Simulation summary

DFT (r2SCAN) gives In2Te2S (space group Imm2) an ε∞ (r2SCAN) of 7.38. DFT (r2SCAN) gives Sc4ZnS2 (space group I4/mmm) a bulk modulus K of 86 GPa. Boltzmann equation in PET-MAD, on a structure that the potential relaxed and DFT didn't gives ordered Hg0.5Cd0.5S (space group P3m1) (temperature: 300, grain: 20) a mean lattice thermal conductivity κL at 300 K (BTE, machine learning potential) of 1.52 W/mK, a κL along the highest-κL direction (BTE, MLIP, 300 K) of 1.69 W/mK, a lattice thermal conductivity along the least conductive direction at 300 K (BTE, machine-learned potential) of 1.18 W/mK, a ratio of maximum to minimum directional lattice thermal conductivity at 300 K from the Boltzmann transport equation with a machine learning interatomic potential of 1.43, an orientation-averaged phonon thermal conductivity at 300 K excluding phonon-isotope scattering (BTE with MLIP force constants) of 1.54 W/mK and an average phonon broadening relative to mode frequency at 300 K from the BTE with a machine-learning force field of 4.90 %. DFT (r2SCAN) gives Sc2TcGe2 (space group P4/mbm) a volume per atom of 17.4 Å³/atom. DFT (r2SCAN) gives Ti3GaO (space group Cmcm) a net spin moment of 0.00 μB per atom. hybrid DFT (HSE06) gives InGeTe3 (space group P-31m) a calculated direct gap Eg^dir of 1.28 eV. r2SCAN+rVV10, from the optical spectrum predicts that Sc2NiSi (space group Amm2) has a plasma frequency ωp of the free electrons of 3.40 eV. Boltzmann equation in r2SCAN+U gives Fe2GeO5 (space group Pnnm) (temperature: 300) a r2SCAN+U average phonon linewidth-to-frequency ratio at 300 K of 2.5 % and a wave-like tunneling fraction of the lattice thermal conductivity at 300 K from the Boltzmann transport equation with r2SCAN+U of 10.28 %. G0W0 from r2SCAN gives half-Heusler MgNiSb an excited-electron lifetime at 2 eV from one-shot GW of 12.6 fs, an electron λ_inel (2 eV, G₀W₀) of 6.5 nm, an electron λ_inel (5 eV, G₀W₀) of 2.4 nm, a τh at 2 eV (G₀W₀) of 2.4 fs and an inelastic scattering length of holes at 2 eV in the G0W0 approximation of 0.3 nm. r2SCAN+U predicts that orthorhombic gallium iron oxide has a maximum longitudinal piezoelectric coefficient d33 of 4.0 pC/N, a maximum longitudinal piezoelectric stress coefficient of 0.63 C/m2, a highest e31,f of a substrate-clamped film of 0.72 C/m2, a piezoelectric d coefficient for hydrostatic loading of 0.6 pC/N, a minimum principal piezoelectric strain coefficient for a field along the polar axis of -3.3 pC/N and a maximum shear-mode piezoelectric charge coefficient of 6.2 pC/N. Boltzmann equation in the hybrid HSE06 predicts that CuNiMnO4 (space group P4_322) (temperature: 300, grain: 20) has an average fractional linewidth Γ/ω at T = 300 K from the HSE06 phonon BTE of 2.20 % and a relative coherence contribution to the lattice thermal conductivity at 300 K (BTE, HSE06) of 18.57 %. r2SCAN+rVV10 predicts that B3 beryllium telluride has a κph,a (300 K, r2SCAN BTE) of 83.41 W/mK, a b-axis κl at T = 300 K obtained by solving the BTE with the r²SCAN functional of 83.41 W/mK, a lattice thermal conductivity along [001] at 300 K obtained by solving the BTE with r2SCAN force constants of 83.41 W/mK, a Λ at κ_cum/κL = 0.5 (r2SCAN phonon BTE, 300 K) of 177.2 nm, a r2SCAN-BTE orientationally averaged lattice thermal conductivity at 300 K in the isotopically pure limit of 169.18 W/mK and a 4-phonon to total scattering rate ratio for heat-carrying modes (phonon BTE, r2SCAN, 300 K) of 10.6 %. r2SCAN+rVV10 predicts that SmPdHg (space group P-62m) has a ΔHf of -0.79 eV atom⁻¹. perturbation theory (r2SCAN) gives SnP2Se6 (space group R3) a clamped-ion permittivity ε∞ used for AMSET transport calculations of 8.2. DFT (r2SCAN) gives Y3Co4 (space group Immm) a calculated energy band gap of 0.00 eV. Boltzmann equation in r2SCAN predicts that Sr3Co(CN)3 (space group P6_3/m) has a relative coherence contribution to the lattice thermal conductivity at 300 K (BTE, r2SCAN) of 12.24 %, a max-to-min anisotropy ratio of the phonon thermal conductivity at 300 K from r²SCAN BTE calculations of 1.80, a lowest directional κL at 300 K (r2SCAN, phonon BTE) of 1.81 W/mK, an average phonon broadening relative to mode frequency at 300 K from the BTE with the r2SCAN functional of 3.55 % and a r2SCAN BTE lattice thermal conductivity at 300 K, averaged over x, y and z of 2.30 W/mK. DFT (r2SCAN) gives SnSb4O12 (space group Pbcn) a calculated energy band gap of 2.11 eV. DFT (r2SCAN) gives ullmannite-type BiIrTe a net spin moment of 0.00 μB per atom. DFT (r2SCAN) gives MgHgZn2O4 (space group I-42m) a net spin moment of 0.00 μB per atom. r2SCAN+rVV10 predicts that BiSbTe3 (space group P21/m) has a bulk modulus K of 29 GPa. vdW-DF3-opt2 gives Ge3Te4 (space group R-3m) a net spin moment of 0.00 μB per atom. DFT (r2SCAN) gives Pt2NiGe (space group Fmmm) a shear modulus of 62 GPa and a modulus of elasticity of 169 GPa. Boltzmann equation in the hybrid HSE06 gives CuGeAsTe (space group R3m) a relative coherence contribution to the lattice thermal conductivity at 300 K (BTE, HSE06) of 0.41 % and an average fractional linewidth Γ/ω at T = 300 K from the HSE06 phonon BTE of 0.92 %. DFT (r2SCAN) gives a (10-10) slab of Sc3MgAu4 (space group R-3m) a vacuum work function of 3.50 eV. Boltzmann equation in the hybrid HSE06 gives Ca2InSbN4 (space group Pmn2_1) a relative coherence contribution to the lattice thermal conductivity at 300 K (BTE, HSE06) of 1.03 %, a lattice thermal conductivity anisotropy ratio κ_max/κ_min at 300 K (BTE, HSE06) of 1.85, a HSE06 Boltzmann-transport lattice thermal conductivity κl along the poorest-conducting direction at 300 K of 12.64 W/mK, an average fractional linewidth Γ/ω at T = 300 K from the HSE06 phonon BTE of 0.91 %, a direction-averaged lattice thermal conductivity κ_lat at 300 K from the HSE06 phonon BTE of 18.54 W/mK and an average lattice thermal conductivity at 300 K for a grain size of 20 nm (HSE06) of 5.07 W/mK. hybrid DFT (HSE06) gives Ca2In2O5 (space group Pnma) a volume per atom of 14.2 Å³/atom. r2SCAN, from the optical spectrum predicts that Mg2Ir6B (space group Fm-3m) has a plasma frequency ωp of the free electrons of 4.61 eV. Meep, on r2SCAN gives Fe8Al2Si (space group R-3m) an image contrast of the mask's dense lines of 96.8 % and a reticle-induced offset in best focus between two pitches of 5.7 nm. the Boltzmann equation for a metal (on r2SCAN's electron-phonon coupling, with PBEsol's spin-orbit correction) predicts that Na2Pt3Ge (space group R-3m) has an electron mean free path λ at 300 K (r2SCAN, with any SOC correction) of 9.8 nm, a phonon contribution to the electrical resistivity at 300 K at the r2SCAN level, with any spin-orbit coupling (SOC) correction included of 25.86 μΩ cm, a r2SCAN resistivity of a square wire of width 8 nm at 300 K, including any spin-orbit correction of 51.7 μΩ cm, a τ_Drude (300 K, r2SCAN, SOC-corrected where applicable) of 13.8 fs, a ρ_max/ρ_min over directions (r2SCAN, SOC-corrected where applicable) of 1.04 and a ρph(300 K) along the best-conducting direction (r2SCAN, SOC-corrected where applicable) of 25.50 μΩ cm. HSE06, with r2SCAN's spin-orbit correction gives Ag2Al2TeSe3 (space group C2) a calculated photodiode band gap of 2.10 eV. DFT (r2SCAN) predicts that Fe2CoSn3 (space group Cmmm) has a spectral width of the hyperbolic region of 0.00 eV, a CIELAB chroma of 3, a L* of 77.1, a red–green coordinate a* of 1, a b* (yellowness/blueness) of 3 and a smallest eigenvalue of the plasma frequency tensor of 4.78 eV. DFT (r2SCAN) gives rock-salt SrO (space group Fm-3m) a Debye-averaged speed of sound of 3.83 km s⁻¹, a maximum sound velocity over all directions of 6.05 km s⁻¹, a min. single-crystal sound speed (all directions) of 3.33 km s⁻¹, a polycrystalline acoustic impedance of 29.5 MRayl and a Cahill minimum thermal conductivity κ_min at 300 K of 0.94 W/mK.